| compound | case | method | remark | result |
|---|---|---|---|---|
| migration of F along a Σ3 [1-10](112) symmetric tilt grain boundary in fcc-Rh | - | RPBE | the same calculation in r2SCAN missed its lab check | Q = E<sub>f</sub> + E<sub>m</sub> along [1-10] (E<sub>f</sub> = 0 if no defect must form) 0.88 eV; Q = E<sub>f</sub> + E<sub>m</sub> along [11-1] (E<sub>f</sub> = 0 if no defect must form) 2.13 eV; activation energy difference relative to bulk diffusion, along the easiest direction -1.45 eV; activation energy in the easiest direction minus the bulk value, plus the segregation energy -2.40 eV |
| Cu diffusion along the coincident-site Rh(111)/SiO<sub>2</sub>(0001) heterointerface (O-terminated α-quartz SiO<sub>2</sub>) | 13:4 lattice match, 13.9° rotation, strains of -1.5% and -1.5% in SiO<sub>2</sub> | r²SCAN | this method missed its lab check; an idealized interface | Q = E<sub>f</sub> + E<sub>m</sub> along [-101] (E<sub>f</sub> = 0 if no defect must form) 1.40 eV; Q = E<sub>f</sub> + E<sub>m</sub> along [1-21] (E<sub>f</sub> = 0 if no defect must form) 1.40 eV; activation energy difference relative to bulk diffusion, along the easiest direction -2.04 eV; activation energy in the easiest direction minus the bulk value, plus the segregation energy -2.58 eV |
| N diffusion in bulk Ir | - | GGA-PBEsol | the same calculation in r2SCAN missed its lab check | Q = E<sub>f</sub> + E<sub>m</sub> (E<sub>f</sub> = 0 if no defect must form) 2.10 eV |
| interphase-boundary diffusion of Ru along coincidence-matched Rh(111)/Ta-terminated WC-prototype TaN(0001) | 16:13 lattice match, 13.9° rotation, strains of 1.5% and 1.5% in TaN | r²SCAN | this method missed its lab check; an idealized interface | Q = E<sub>f</sub> + E<sub>m</sub> along [-101] (E<sub>f</sub> = 0 if no defect must form) 2.98 eV; Q = E<sub>f</sub> + E<sub>m</sub> along [1-21] (E<sub>f</sub> = 0 if no defect must form) 2.98 eV |
| Co diffusion along the Σ13 (320)[001] symmetric tilt grain boundary in fcc Cu | - | r²SCAN | this method missed its lab check; may depend on the cell's width | Q = E<sub>f</sub> + E<sub>m</sub> along [2-30] (E<sub>f</sub> = 0 if no defect must form) 0.91 eV; activation energy difference relative to bulk diffusion, along the easiest direction -1.17 eV; activation energy in the easiest direction minus the bulk value, plus the segregation energy -1.18 eV |
| migration of Ti along a Σ3 [1-10](112) symmetric tilt grain boundary in fcc-Al | - | GGA-PBEsol | the same calculation in r2SCAN missed its lab check | Q = E<sub>f</sub> + E<sub>m</sub> along [1-10] (E<sub>f</sub> = 0 if no defect must form) 1.59 eV; Q = E<sub>f</sub> + E<sub>m</sub> along [11-1] (E<sub>f</sub> = 0 if no defect must form) 1.88 eV; activation energy difference relative to bulk diffusion, along the easiest direction -0.67 eV; activation energy in the easiest direction minus the bulk value, plus the segregation energy -0.76 eV |
| Si diffusion along the Σ13 (31-40)[0001] symmetric tilt grain boundary in hcp Ru | - | r²SCAN | this method missed its lab check | Q = E<sub>f</sub> + E<sub>m</sub> along [0001] (E<sub>f</sub> = 0 if no defect must form) 2.70 eV; Q = E<sub>f</sub> + E<sub>m</sub> along [5-720] (E<sub>f</sub> = 0 if no defect must form) 3.45 eV; activation energy difference relative to bulk diffusion, along the easiest direction -1.62 eV; activation energy in the easiest direction minus the bulk value, plus the segregation energy -3.07 eV |
| C diffusion along the coincidence interface of Mo(110) with Ta-terminated WC-type TaN(0001) | matched at 15:14 surface cells, rotated by 0.4°, TaN strained by 1.4% and -0.7% | r²SCAN | this method missed its lab check; an idealized interface | Q = E<sub>f</sub> + E<sub>m</sub> along [-111] (E<sub>f</sub> = 0 if no defect must form) 2.93 eV; Q = E<sub>f</sub> + E<sub>m</sub> along [1-12] (E<sub>f</sub> = 0 if no defect must form) 2.93 eV; activation energy difference relative to bulk diffusion, along the easiest direction 1.61 eV; activation energy in the easiest direction minus the bulk value, plus the segregation energy -0.60 eV |
| N diffusion along the coincidence interface of Cu(111) with bcc Ta(110) | commensurate 14:10 supercell, rotated 10.2°, with Ta strained 3.1%/-2.7% | RPBE | the same calculation in r2SCAN missed its lab check; an idealized interface; the defect probably lies lower away from the interface | Q = E<sub>f</sub> + E<sub>m</sub> along [-101] (E<sub>f</sub> = 0 if no defect must form) 1.37 eV; Q = E<sub>f</sub> + E<sub>m</sub> along [1-21] (E<sub>f</sub> = 0 if no defect must form) 1.37 eV; activation energy difference relative to bulk diffusion, along the easiest direction 0.51 eV; activation energy in the easiest direction minus the bulk value, plus the segregation energy -3.82 eV |
| Si diffusion along the coincidence interface of Rh(111) with Si-terminated 3C-SiC(111) | 4:3 lattice match, 30° rotation, strains of 0.7% and 0.7% in SiC | RPBE | the same calculation in r2SCAN missed its lab check; an idealized interface | Q = E<sub>f</sub> + E<sub>m</sub> along [-101] (E<sub>f</sub> = 0 if no defect must form) 2.14 eV; Q = E<sub>f</sub> + E<sub>m</sub> along [1-21] (E<sub>f</sub> = 0 if no defect must form) 2.14 eV; activation energy difference relative to bulk diffusion, along the easiest direction -0.48 eV; activation energy in the easiest direction minus the bulk value, plus the segregation energy -0.59 eV |